B4 Nb1 W2 in Immm by DFT-r2SCAN => colour parameter L* 86, a* value -2, CIE b* 7, CIELAB chroma 8
Ni1 Np1 O6 Y1 in P-31c by r²SCAN+U => energy above the convex hull 32 meV/atom, theoretical density 6.76 g/cm³, heat of formation with spin-orbit effects included -2.807 eV/atom
Au3 In4 K1 in P4/mmm by DFT-r2SCAN => Au 5d contribution to N(EF) in states per eV per Au atom 0.081, In 5s contribution to N(EF) in states per eV per In atom 0.10, In 5p contribution to N(EF) in states per eV per In atom 0.45
Pd4InSb12 in Im-3 by r²SCAN+rVV10 => volume per atom 25.2 Å³/atom
C14H12CoF2O6 in P21/c by r²SCAN+rVV10 => energy above the convex hull 206 meV/atom, cohesive energy 5.11 eV/atom, theoretical density 1.83 g/cm³
Ag1 Cu1 Zn3 in Pnma by DFT-r2SCAN => electronic DOS at the Fermi energy 0.22 per eV per atom
C1 Se3 Ti3 in P21/m by DFT-r2SCAN => plasma frequency 1.78 eV, vF,rms 2.76 ×10⁵ m/s, product of electrical resistivity ρ and carrier mean free path λ 47.0 ×10⁻¹⁶ Ω m², smallest intraband plasma frequency 0.53 eV, ωp,max 2.91 eV, ρλ product along the best axis 18.2 ×10⁻¹⁶ Ω m²
Ag1 Au4 Mn1 in P4/mmm by DFT-r2SCAN => calculated SOC-corrected band gap 0.00 eV
Cr1 Ge6 Mn6 in P6/mmm by DFT-r2SCAN => ε′(633 nm) 7.1, absorptive part ε2 of the complex permittivity for 633 nm light 24
wurtzite-stannite Cu2CdGeS4 by GW (G₀W₀@r²SCAN) => Z_VBM 0.70, spectral weight of the quasiparticle peak at the CBM 0.77
Cu1 Ge1 Se3 Y1 in Cmcm by DFT-r2SCAN => Se 4p orbital occupancy per atom 4.6, occupied Se 4p band center relative to the valence band maximum -2.90 eV
LaPtAl in Pbcm by DFT-r2SCAN => plasma frequency 2.85 eV, vF,rms 3.33 ×10⁵ m/s, product of electrical resistivity ρ and carrier mean free path λ 21.8 ×10⁻¹⁶ Ω m², smallest intraband plasma frequency 1.93 eV, ωp,max 3.32 eV, ρλ product along the best axis 16.0 ×10⁻¹⁶ Ω m²
Cu1 Eu1 S3 Sc1 in Cmcm by DFT-r2SCAN => average net Bader charge per Eu atom 1.52 e, average net Bader charge per Cu atom 0.41 e, average net Bader charge per Sc atom 1.84 e, average net Bader charge per S atom -1.26 e
LaNiIn3 in Pnma by DFT-r2SCAN => In 5s orbital occupancy per atom 1.1, barycentre of the filled part of the In 5s band referenced to the Fermi energy -5.57 eV, In 5p orbital occupancy per atom 2.1, barycentre of the filled part of the In 5p band referenced to the Fermi energy -2.79 eV
Co4 Ni1 in Immm by DFT-r2SCAN => Im ε_inter at ħω = 0.5 eV 83, Im ε_inter at ħω = 0.75 eV 50, Im ε_inter at ħω = 1 eV 30, Im ε_inter at ħω = 1.25 eV 24, Im ε_inter at ħω = 1.5 eV 22, Im ε_inter at ħω = 2 eV 19
Co2 Ti1 V1 in P4/mmm by DFT-r2SCAN => Js 0.70 T, degree of spin polarisation at the Fermi energy 82 %